{"formula": "aminated m-HfO2(001) surface with bridging NH2 and bridging OH coverages of 3.8 and 3.8 nm⁻², respectively", "case": "Hf atom (bonded to 4 Cl, and to O and N of the surface) of intact adsorbed HfCl4, areal coverage of 0.95 per square nanometer", "xc": "HSE06 ΔSCF on r2SCAN+rVV10 geometries", "remark": "its lab check passed, but had no case like this; the surface is metastable, as it has a lower form; its calibration, in a metal, may not carry over; less sure for a transition metal in a compound", "Hf 4f7/2 binding energy (referenced to the vacuum level of the adsorbate-free surface, calibrated to one measured line) [eV]": 21.61}